With DFT-r2SCAN, we obtain for Cs2Rb2Li2BiSb (Pm) a theoretical density of 3.823 g/cc, a mean nearest-neighbour (NN) spacing of 3.265 angstrom, a lattice parameter a of 6.884 angstrom, a unit cell dimension b of 6.627 angstrom, a unit-cell parameter c of 7.693 angstrom and an angle β between the conventional lattice vectors a and c of 104.8 °.
Calculations on Mg2Pb3S4Se (R3m) with DFT-HSE06 yield a theoretical density of 4.824 g/cc, a mean nearest-neighbour (NN) spacing of 2.617 angstrom, a lattice parameter a of 4.106 angstrom, a unit-cell parameter c of 62.07 angstrom and an average nearest-neighbor distance at the 4-coordinate Pb site of 2.901 angstrom.
Calculations on ordered In0.6Al0.4Sb (Imm2) with DFT-r2SCAN yield a theoretical density of 5.110 g/cc, a mean nearest-neighbour (NN) spacing of 2.724 angstrom, a lattice parameter a of 4.525 angstrom, a unit cell dimension b of 22.61 angstrom, a unit-cell parameter c of 6.399 angstrom and an average nearest-neighbor distance at the 4-coordinate Sb site of 2.772 angstrom.
With DFT-r2SCAN, we obtain for intermetallic Zr4LiZn3 (P4/mmm) a theoretical density of 6.375 g/cc, a mean nearest-neighbour (NN) spacing of 2.870 angstrom, a lattice parameter a of 3.310 angstrom, a unit-cell parameter c of 13.50 angstrom and an average nearest-neighbor distance at the 8-coordinate Li site of 2.909 angstrom.
With DFT-r2SCAN, we obtain for intermetallic Au3ZnGa2 (P4/mmm) a theoretical density of 13.11 g/cc, a mean nearest-neighbour (NN) spacing of 2.789 angstrom, a lattice parameter a of 3.455 angstrom, a unit-cell parameter c of 8.445 angstrom and an average nearest-neighbor distance at the 8-coordinate Au site of 2.814 angstrom.
With DFT-PBEsol, we obtain for intermetallic Cu3Al (P4/mmm) a theoretical density of 7.540 g/cc, a mean nearest-neighbour (NN) spacing of 2.563 angstrom, a lattice parameter a of 3.650 angstrom, a unit-cell parameter c of 3.599 angstrom and an average distance from the Cu site to its first coordination shell of 2.623 angstrom.
Calculations on intermetallic TiMo2 (Cmmm) with DFT-r2SCAN yield a theoretical density of 8.487 g/cc, a mean nearest-neighbour (NN) spacing of 2.705 angstrom, a lattice parameter a of 4.462 angstrom, a unit cell dimension b of 13.43 angstrom, a unit-cell parameter c of 3.132 angstrom and an average nearest-neighbor distance at the 8-coordinate Ti site of 2.741 angstrom.
Calculations on intermetallic Mo2IrNi (P4/mmm) with DFT-r2SCAN yield a theoretical density of 13.26 g/cc, a mean nearest-neighbour (NN) spacing of 2.662 angstrom, a lattice parameter a of 3.764 angstrom, a unit-cell parameter c of 3.915 angstrom and an average nearest-neighbor distance at the 12-coordinate Ir site of 2.697 angstrom.